First-principles data

Cu3Ag (Pmmn, no. 59) by r2SCAN+SOC -> theoretical band gap 0.00 eV
Ge3C4 (C2/m) by HSE06 -> theoretical band gap 1.52 eV
Ti5In2 (C2/m), -3% uniaxial strain along [001] by vdW-DF-C09 -> theoretical band gap 0.00 eV
Si7C (Pmm2, no. 25), using the Ge7C cell parameters by HSE06 -> theoretical band gap 0.52 eV
Na2BaIrO4 (I-4m2, no. 119) by HSE06 -> theoretical band gap 2.16 eV
Na2ZnSiS4 (Pc, no. 7) by r2SCANh -> theoretical band gap 4.44 eV
PdWS2Se2 (P-3m1, no. 164) by r2SCAN+rVV10 -> theoretical band gap 0.00 eV
NaNCO (Cmcm), on the lattice of AgNCO by DD-r2SCANH+SOC -> theoretical band gap 8.90 eV